Calculations on an O atom (bonded to 1 In and 2 Ga; 3.06 Å from the defect) at an O vacancy (charge 0; the missing O was bonded to 3 In and 1 Ga; nearest metals In at 1.8 Å, In at 2.0 Å, In at 2.2 Å, Ga at 2.4 Å and Ga at 3.3 Å) in am-InGaZnO4 with r2SCAN meta-GGA (remark: not checked against measurements; a learned potential made the glass; with the core hole its sign may differ) yield an O 1s binding energy shift in the initial-state approximation, relative to the O mean in the pristine film of 0.00 eV and an initial-state ΔBE(O 1s) vs. the same atom without the defect of 0.20 eV.